Computed values

| compound | space group | theory | modulus of rigidity [GPa] | elastic modulus (E) [GPa] | measured |
|---|---|---|---|---|---|
| Ba<sub>8</sub>Sb<sub>10</sub>O<sub>27</sub> | R3, #146 | r2SCAN meta-GGA | 14 | 39 | - |
| ordered Mg<sub>0.2</sub>Cd<sub>0.8</sub>Te | I-4m2, #119 | r2SCAN+rVV10 | 13 | 36 | - |
| Ac<sub>2</sub>SnTe | I4<sub>1</sub>/amd, #141 | r2SCAN+rVV10 | 28 | 71 | - |
| dithallium triselenide (Tl<sub>2</sub>Se<sub>3</sub>) | Cc, #9 | r2SCAN meta-GGA | 7 | 19 | - |
| TlLuTe<sub>2</sub> | R-3m, #166 | r2SCAN+rVV10 | 23 | 58 | - |
| orthorhombic lanthanum orthoferrite | - | r2SCAN+U | 85 | 219 | Young's modulus = 213 GPa (ceramic) |
| Pr2AgSi3 | P6/mmm | r2SCAN meta-GGA | 63 | 155 | - |
| Zr<sub>8</sub>O<sub>3</sub>N | P2/m, #10 | r2SCAN meta-GGA | 99 | 248 | - |
| Sc<sub>2</sub>GeAs | Cmcm, #63 | r2SCAN+rVV10 | 60 | 148 | - |
| Na5BiO5 | C2/m | r2SCAN meta-GGA | 43 | 106 | - |
| YPt3Ge | P4mm | r2SCAN+rVV10 | 56 | 147 | - |
| CsTaSBr4 | C2 | r2SCAN meta-GGA | 5 | 14 | - |
| Co<sub>7</sub>Ge | Cmmm, #65 | r2SCAN meta-GGA | 80 | 211 | - |
| Y<sub>2</sub>FeCo<sub>2</sub> | Cmce, #64 | r2SCAN meta-GGA | 26 | 70 | - |
| Cu<sub>2</sub>ZnO<sub>4</sub> | I4<sub>1</sub>/a, #88 | r2SCAN+U | 56 | 149 | - |
| Mn<sub>3</sub>(SeO<sub>3</sub>)<sub>4</sub> | P2<sub>1</sub>/c, #14 | r2SCAN+U+rVV10 | 21 | 54 | - |
| Sr<sub>4</sub>Se<sub>3</sub> | R-3m, #166 | r2SCAN+rVV10 | 19 | 49 | - |
| Sn<sub>2</sub>Te<sub>5</sub> | C2/m, #12 | r2SCAN meta-GGA | 9 | 23 | - |
| Nb<sub>3</sub>Ni | Pm-3n, #223 | r2SCAN meta-GGA | 85 | 221 | - |
| CaBi2Te4 | R-3m | r2SCAN+rVV10 | 19 | 47 | - |
| Nb<sub>6</sub>RhPd | Pm-3, #200 | r2SCAN meta-GGA | 84 | 222 | - |
| CrMoF<sub>6</sub> | R-3, #148 | r2SCAN+U | 31 | 70 | - |
| Tm<sub>2</sub>Ir<sub>9</sub>B<sub>6</sub> | P6/mmm, #191 | r2SCAN meta-GGA | 139 | 355 | - |
| Y<sub>5</sub>CuTe<sub>4</sub> | I4/m, #87 | r2SCAN meta-GGA | 34 | 86 | - |
| Al<sub>2</sub>CS | I-42d, #122 | r2SCAN meta-GGA | 75 | 186 | - |
| AgSnF6 | P-1 | r2SCAN meta-GGA | 14 | 35 | - |
| Nd<sub>3</sub>N<sub>2</sub> | P-3m1, #164 | r2SCAN meta-GGA | 24 | 66 | - |
| RaGa<sub>4</sub>O<sub>7</sub> | Pnma, #62 | r2SCAN meta-GGA | 30 | 77 | - |
| lanthanum yttriate (LaYO<sub>3</sub>) | R3c, #161 | r2SCAN meta-GGA | 57 | 149 | - |
| Ga<sub>2</sub>MoO<sub>6</sub> | P4<sub>2</sub>/mnm, #136 | r2SCAN+rVV10 | 103 | 268 | - |
| RbHg<sub>3</sub>Br<sub>7</sub> | C2/m, #12 | r2SCAN+rVV10 | 7 | 18 | - |
| CuZn<sub>2</sub>GaTe<sub>4</sub> | I-42m, #121 | r2SCAN meta-GGA | 27 | 68 | - |